IrSF (R3m), at 600 K by r²SCAN+rVV10 → a-axis lattice thermal conductivity 20 W m-1 K-1, lattice contribution to the b-axis thermal conductivity 20 W m-1 K-1, c-axis lattice thermal conductivity 1.2 W m-1 K-1
Cd₂P₂Se₆ (R3̄), at 300 K by r²SCAN+rVV10 → a-axis lattice thermal conductivity 1.7 W m-1 K-1, lattice contribution to the b-axis thermal conductivity 1.7 W m-1 K-1, c-axis lattice thermal conductivity 0.54 W m-1 K-1